Simulation summary

| Compound | Space group | System | Theory | Remark | Result |
|---|---|---|---|---|---|
| aqueous cleavage of the Si-Ge bond of Si(OH)2-Ge on an edge of a ten-atom cage cut from silicon and capped with H, as on a (100) face, with Si elsewhere (a cluster model of SiGe) by OH⁻ | - | 3 additional explicit H₂O, etchant at 1 mol L⁻¹, associative reaction path | ωB97M-V/SMD//B3LYP-D4 | this method missed its lab check | electronic complexation energy (reactant complex minus separated reactants) -93.9 kJ/mol; electronic energy of TS1 (Si–O bond formation) relative to the isolated reactants -41.2 kJ/mol; electronic energy of formation of the first intermediate (adduct) from the isolated reactants -93.8 kJ/mol; electronic energy change from the isolated reactants to transition state 2 (Si-Ge bond dissociation) -92.1 kJ/mol; electronic energy change from the isolated reactants to the second intermediate (bond cleaved, center bearing a new group) -139.5 kJ/mol; ΔE(TS3, H transfer) relative to isolated reactants -88.9 kJ/mol |
| bare (-111) surface of the monoclinic polymorph of ZrO<sub>2</sub> | - | ordered monolayer of the amine C10H6F17N (R-NH2 → RNH2*, R = 1H,1H,2H,2H-perfluorodecyl), 3-molecule cell, 3.38 molecules/nm² | rev-vdW-DF2 | this kind of calculation missed its lab check; such changes were mostly too negative | coating-induced work function change Δφ from the vacuum level shift under flat-band conditions -1.05 eV |
| a-TiSi<sub>2</sub>O<sub>6</sub> | - | reaction Ti-O + NH3 → Ti-NH2 + H-O of one molecule with one Ti-O bond, a single typical 1.79 Å bond between the attacked Ti (bound to 5 O) and the leaving O (bound to 2 Ti, bond angle 120°) | r²SCAN on r²SCAN+rVV10 geometries | barely checked against measurements; a learned potential made the glass; probably about 0.2 eV too low, to judge by coupled cluster on molecules; the search is unsure in glasses with a metal; the attacked bond doesn't fully break; a higher saddle may lie on the way | ΔE‡ (relative to the separated gas molecule and glass) 1.29 eV |
| a-InGaZnO<sub>4</sub> | - | one N2 molecule, static, min.-energy site, 1 cell, d(center–nearest atom) = 1.25 Å in pristine glass, min. contact d(N···In) = 2.45 Å | r²SCAN+rVV10 | a learned potential made the glass; bonds of the glass change | sum of the net Bader charges of the molecule's atoms -0.09 e; bond distance within the molecule 1.114 Å; maximum host-atom displacement 1.77 Å; deformation energy of the glass 0.65 eV; host distortion energy retained after the gas is removed 0.38 eV |
| MgZnO<sub>2</sub> (Pmc21) with In replacing 12.5% of the Mg atoms, i.e. 2.6×10²¹ In atoms per cm³ | - | atomically ordered alloy, neutral dopants on a regular lattice, r2SCAN cell of the dopant-free crystal, SOC off | HSE06 on r²SCAN geometries | this method missed its lab check; the Fermi level is uncertain | Fermi level with the valence band maximum set to zero 4.658 eV; doping-induced increase in optical bandgap 0.842 eV |
| ZnSe (F-43m) with Na on 6.25% of the Zn sites (1.4×10²¹ cm⁻³) | - | periodic array of neutral dopants, at the undoped r2SCAN lattice, no spin-orbit coupling | LAK on r²SCAN geometries | not checked against measurements | rms hole–defect scattering matrix element of the dopant multiplied by supercell volume Ω, for q = 0.78 Å⁻¹ at 0.21 eV from the valence band maximum 51 eV Å³ |
| Al<sub>2</sub>O<sub>3</sub> film on (0001)-oriented 4H-SiC | - | Al atom (bonded to 1 O at 1.82 Å, 1 C at 2.04 Å and 2 Al at 2.49 to 2.52 Å; 1.2 Å from the defect's centre; 1.2 Å into the amorphous Al2O3 from the interface at the C face (000-1) of 4H-SiC) at an O vacancy (charge -2; 1.8 Å into the amorphous Al2O3 from the interface at the C face (000-1) of 4H-SiC) in a stack | HSE06 ΔSCF | atoms' shifts narrowly missed their lab check; one small model of the interface; the frozen core made Al's shifts 12% off in test molecules | Al 2p chemical shift from the average binding energy in the bulk-like region of the amorphous Al<sub>2</sub>O<sub>3</sub> in the absence of the defect -4.14 eV |
| ZrB2 | P6/mmm | Pd migration by the interstitial mechanism | r²SCAN | - | net Bader charge of the Pd atom in the transition state -0.75 e; magnetic moment of Pd at the transition state 0 Bohr magnetons; V<sub>rel</sub> (saddle point) 26.1 Å3; minimum Pd-B distance at the transition state 1.91 Å; minimum Pd-Zr distance at the transition state 2.26 Å |